## first activated complex formed when an aqueous HF2⁻ ion breaks the indium–oxygen bond of the In2O3 model compound InF2(H2O)-OIn(OH)2(H2O), 3 further explicit waters, etchant at 1 mol/L, a path on which the metal first binds the new group; at this point: In-F forms
ωB97M-V/SMD//B3LYP-D4 results
In-O Wiberg bond order (bond to the leaving group): 0.43
IAO partial charge of the central In: 1.66 e
IAO-derived partial atomic charge on the O being displaced: -0.90 e
In-F Wiberg bond order (forming bond): 0.09

## the second transition state in the aqueous cleavage of the In-O bond of In(OH)2(H2O)-OSn(OH)3 (a cluster model of an oxide of In, Ga, Zn or Sn, such as IGZO or ITO) by HCl, 3 further explicit waters, etchant at 1 mol/L, its parts already together, a path on which the metal first binds the new group; at this point: In-O breaks
ωB97M-V/SMD//B3LYP-D4 results
In-O Wiberg bond order (bond to the leaving group): 0.07
IAO partial charge of the central In: 1.48 e
IAO-derived partial atomic charge on the O being displaced: -0.88 e

## first transition state in the aqueous cleavage of the In-O bond of In(OH)2(H2O)-OSn(OH)3 (a cluster model of an oxide of In, Ga, Zn or Sn, such as IGZO or ITO) by F⁻, 3 further explicit waters, etchant at 1 mol/L, a path on which the metal first binds the new group; at this point: In-F forms
ωB97M-V/SMD//B3LYP-D4 results
In-O Wiberg bond order (bond to the leaving group): 0.38
IAO partial charge of the central In: 1.61 e
IAO-derived partial atomic charge on the O being displaced: -0.88 e
In-F Wiberg bond order (forming bond): 0.07

## the intermediate in the aqueous cleavage of the In-O bond of InF2(H2O)-OIn(OH)2(H2O) (a cluster model of In2O3) by HCl, 3 further explicit waters, etchant at 1 mol/L, its parts already together, a path on which the metal first binds the new group; at this point: with the bond whole and a new group other than water on the metal
ωB97M-V/SMD//B3LYP-D4 results
In-O Wiberg bond order (bond to the leaving group): 0.35
IAO partial charge of the central In: 1.50 e
IAO-derived partial atomic charge on the O being displaced: -0.90 e
Wiberg bond index (WBI) for the new In-Cl bond: 0.64

## third transition state in the aqueous cleavage of the In-O bond of In(OH)2(H2O)-OSn(OH)3 (a cluster model of an oxide of In, Ga, Zn or Sn, such as IGZO or ITO) by HF2⁻, 3 further explicit waters, etchant at 1 mol/L, a path on which the metal first binds the new group; at this point: In-O breaks
ωB97M-V/SMD//B3LYP-D4 results
In-O Wiberg bond order (bond to the leaving group): 0.06
IAO partial charge of the central In: 1.63 e
IAO-derived partial atomic charge on the O being displaced: -0.89 e

## the transition state in the aqueous cleavage of the In-O bond of In(OH)2(H2O)-OSi(OH)3 (a cluster model of a silicate of In) by water, 3 further explicit waters, in pure water, hydrolysis; at this point: In-O breaks
ωB97M-V/SMD//B3LYP-D4 results
In-O Wiberg bond order (bond to the leaving group): 0.08
IAO partial charge of the central In: 1.59 e
IAO-derived partial atomic charge on the O being displaced: -0.91 e